First-principles data

Crystal  Space group  System  Theory  Remark  N↑ − N↓ in the atom's Voronoi cell [electrons]
hafnium oxide (HfO2)  Pca21  Si_{Hf}–La_{Hf}, charge 0, spin 1/2, about C1 symmetry, nucleus: Si with 4 O at 1.66 to 1.70 Å, part of the defect, 3.01 Å from the atom with the most spin  r²SCAN on HSE06 geometries  a lower, rearranged state exists; the electron may be partly the host's own  -0.003
3C-SiC  F-43m  P on Si's site next to a vacancy of C, 3C polytype, charge +2, spin 1/2, about C3v symmetry, nucleus: C with 4 Si at 1.88 to 1.89 Å, 4.68 Å from the atom with the most spin, mean of 3 alike  r²SCAN on HSE06 geometries  -  0.013